Computed values

TASK gives N on O's site with added H near the interface of amorphous Al2O3 on amorphous InGaZnO4 (2.5 Å into the amorphous InGaZnO4 from interface 1) (remark: one site in one model; a metastable level in HSE06; the passivant doesn't stay bonded at the defect; includes a wider rearrangement of the stack; an unsure charge correction; the same calculation in HSE06 missed its lab check) a Fermi level above the amorphous InGaZnO4 VBM at which charge states +6 and +5 have equal formation energy of 1.15 eV.

TASK predicts that substitutional nitrogen (N_O) near the interface in an amorphous SiO2-on-InGaZnO4 stack, both layers amorphous (distance from interface 2 into the amorphous InGaZnO4: 6.3 Å) (remark: one site in one model; a metastable level in HSE06; includes a wider rearrangement of the stack; an unsure charge correction; its depth differs with its charge; the same calculation in HSE06 missed its lab check) has a Fermi level above the amorphous InGaZnO4 VBM at which charge states +5 and +4 have equal formation energy of 1.23 eV.